Within GGA-PBEsol, the neutral Va_N defect (next to 2 Ge and 1 Si) in ordered Si1.5Ge1.5N4 [R3] (periodic cell with 28 atoms) is found to have a mean outward displacement of first-shell atoms from the defect site of -0.101 Å and a largest displacement of a host atom of 0.282 Å.

A neutral Ge vacancy (next to 4 Si) in Ge2Si [F222] (under -1% of biaxial strain in the (110) plane ({100} on the underlying cubic axes), 30-atom cell) was studied in GGA-PBEsol, where its mean outward displacement of first-shell atoms from the defect site equals -0.459 Å and its largest displacement of a host atom equals 0.506 Å.

The neutral Va_C defect (next to 6 Ta) in C3 Hf1 Ta2 [P-3m1] (periodic cell with 24 atoms) was studied in GGA-PBEsol, where its mean outward displacement of first-shell atoms from the defect site equals 0.052 Å and its largest displacement of a host atom equals 0.052 Å.

A neutral Ga vacancy in In3GaP4 [P-43m] (32-atom cell) was studied in GGA-PBEsol, where its mean outward displacement of first-shell atoms from the defect site equals -0.208 Å and its largest displacement of a host atom equals 0.208 Å.

Within GGA-PBEsol, a neutral Ce vacancy in CeAl2 [Fd-3m] (24-atom cell) is found to have a mean outward displacement of first-shell atoms from the defect site of -0.008 Å and a largest displacement of a host atom of 0.131 Å.

Within GGA-PBE, a neutral Sn vacancy in Rb2Sn2O3 [R-3m] (28-atom cell) is found to have a mean outward displacement of first-shell atoms from the defect site of 0.311 Å and a largest displacement of a host atom of 0.475 Å.

Within GGA-PBEsol, the neutral Va_N defect (next to 3 Hf and 3 Ti) in Hf1 N3 Ti2 [P-3m1] (periodic cell with 24 atoms) is found to have a mean outward displacement of first-shell atoms from the defect site of 0.040 Å and a largest displacement of a host atom of 0.069 Å.

Within r2SCAN+rVV10, a neutral S-on-Te antisite (site 1 of 2) in W2SSeTe2 [P3m1] (24-atom cell) is found to have a mean outward displacement of first-shell atoms from the defect site of -0.059 Å and a largest displacement of a host atom of 0.063 Å.

A neutral Ag vacancy in AlAg3 [Pm-3m] (32-atom cell) was studied in GGA-PBE, where its mean outward displacement of first-shell atoms from the defect site equals -0.055 Å and its largest displacement of a host atom equals 0.081 Å.

Within GGA-PBEsol, the neutral Hf_Si defect (site 2 of 3) in Hf1 O16 Si4 Sn2 W1 [P-4m2] (periodic cell with 24 atoms) is found to have a mean outward displacement of first-shell atoms from the defect site of 0.229 Å and a largest displacement of a host atom of 0.671 Å.

The neutral Va_N defect (site 3 of 3) in ordered Sc0.75Al0.25N [Pmmm] (+0.75% biaxial strain in the (100) plane (cubic {110}), 32-atom supercell) was studied in GGA-PBEsol, where its mean outward displacement of first-shell atoms from the defect site equals 0.061 Å and its largest displacement of a host atom equals 0.071 Å.

The neutral Va_O defect (next to 2 Hf and 1 Sn) in Hf1 O4 Sn1 [Pmn2_1] (periodic cell with 24 atoms) was studied in GGA-PBE, where its mean outward displacement of first-shell atoms from the defect site equals -0.054 Å and its largest displacement of a host atom equals 0.323 Å.

A neutral Ir vacancy in IrPdGe [P4/nmm] (24-atom cell) was studied in r²SCAN (remark: doubtful: the cell's symmetry or starting geometry may have kept it from a lower structure), where its mean outward displacement of first-shell atoms from the defect site equals -0.064 Å and its largest displacement of a host atom equals 0.248 Å.

Within GGA-PBEsol, the neutral P_B defect in Al1 B1 P2 [P-4m2] (periodic cell with 32 atoms) is found to have a mean outward displacement of first-shell atoms from the defect site of 0.315 Å and a largest displacement of a host atom of 0.316 Å.

Within GGA-PBEsol, the neutral Zr_Ta defect (site 3 of 3) in C7 Ta5 Zr2 [P-1] (periodic cell with 28 atoms) is found to have a mean outward displacement of first-shell atoms from the defect site of 0.045 Å and a largest displacement of a host atom of 0.050 Å.

The neutral Ge_Te defect in ordered GeS0.5Te0.5 [Pm] (periodic cell with 32 atoms) was studied in GGA-PBEsol, where its mean outward displacement of first-shell atoms from the defect site equals -0.171 Å and its largest displacement of a host atom equals 0.231 Å.

The neutral Va_Pt defect in B2 PtAl (periodic cell with 32 atoms) was studied in GGA-PBEsol, where its mean outward displacement of first-shell atoms from the defect site equals -0.069 Å and its largest displacement of a host atom equals 0.069 Å.

Within r²SCAN, the neutral Nb_Ru defect (next to 1 Nb, 3 Ta and 4 Ti) in ordered TiTa0.5Nb0.5Ru2 [R-3m] (periodic cell with 32 atoms) is found to have a mean outward displacement of first-shell atoms from the defect site of -0.015 Å and a largest displacement of a host atom of 0.053 Å.

The neutral Va_Sb defect in Bi1 Ge1 Sb1 Te4 [R3m] (periodic cell with 28 atoms) was studied in rVV10, where its mean outward displacement of first-shell atoms from the defect site equals -0.033 Å and its largest displacement of a host atom equals 0.290 Å.

Within GGA-PBEsol, the neutral Va_O defect in α-cristobalite SiO2 [P4_12_12] (periodic cell with 24 atoms) is found to have a mean outward displacement of first-shell atoms from the defect site of -0.292 Å and a largest displacement of a host atom of 0.892 Å.

Within r²SCAN, the neutral Al_Ru defect in B2 RuAl (periodic cell with 32 atoms) is found to have a mean outward displacement of first-shell atoms from the defect site of 0.110 Å and a largest displacement of a host atom of 0.110 Å.

Within GGA-PBEsol, the neutral Ga_Al defect in ordered Ga0.5Al0.5N [P3m1] (36-atom supercell at -2% (0001) epitaxial strain) is found to have a mean outward displacement of first-shell atoms from the defect site of 0.046 Å and a largest displacement of a host atom of 0.056 Å.

Within DFT-LDA, the neutral Va_Al defect in WZ AlAs (periodic cell with 48 atoms) is found to have a mean outward displacement of first-shell atoms from the defect site of -0.275 Å and a largest displacement of a host atom of 0.306 Å.

The neutral Va_S defect (site 3 of 6) in Cd1 S6 Zn5 [P3m1] (periodic cell with 36 atoms) was studied in GGA-PBE, where its mean outward displacement of first-shell atoms from the defect site equals -0.113 Å and its largest displacement of a host atom equals 0.801 Å.

The neutral Ta_Nb defect (site 1 of 3) in ordered Ta0.25Nb0.75Sb [Pmm2] (periodic cell with 32 atoms) was studied in GGA-PBEsol, where its mean outward displacement of first-shell atoms from the defect site equals 0.001 Å and its largest displacement of a host atom equals 0.005 Å.

The neutral Al_In defect in ordered In0.5Al0.5Sb [P-4m2] (periodic cell with 32 atoms) was studied in GGA-PBEsol, where its mean outward displacement of first-shell atoms from the defect site equals -0.117 Å and its largest displacement of a host atom equals 0.117 Å.

Within GGA-PBEsol, the neutral Sn_Au defect in Au1 Sn2 [Pbca] (periodic cell with 24 atoms) is found to have a mean outward displacement of first-shell atoms from the defect site of 0.147 Å and a largest displacement of a host atom of 0.375 Å.

Within GGA-PBE, the neutral Va_Mg defect (site 2 of 3) in ordered Mg0.5Zn0.5Se [P3m1] (periodic cell with 36 atoms) is found to have a mean outward displacement of first-shell atoms from the defect site of -0.132 Å and a largest displacement of a host atom of 0.160 Å.

Within GGA-PBE, the neutral Sb_As defect in ordered In0.5Al0.5As0.5Sb0.5 [R3m] (periodic cell with 28 atoms) is found to have a mean outward displacement of first-shell atoms from the defect site of 0.138 Å and a largest displacement of a host atom of 0.164 Å.

The neutral S_Se defect (site 2 of 3) in ordered GaSe0.75S0.25 [P3m1] (periodic cell with 32 atoms) was studied in PBE+D3(BJ), where its mean outward displacement of first-shell atoms from the defect site equals -0.036 Å and its largest displacement of a host atom equals 0.036 Å.

The neutral Va_Te defect (next to 2 In and 1 Sb) in In1 Sb3 Se3 Te3 [P1] (periodic cell with 30 atoms) was studied in PBE+D3(BJ), where its mean outward displacement of first-shell atoms from the defect site equals -0.321 Å and its largest displacement of a host atom equals 1.424 Å.

A neutral Ti-on-Ge antisite (next to 4 Hf, 2 Si and 3 Ti) in HfTiSiGe [P1] (32-atom cell) was studied in GGA-PBEsol, where its mean outward displacement of first-shell atoms from the defect site equals 0.015 Å and its largest displacement of a host atom equals 0.079 Å.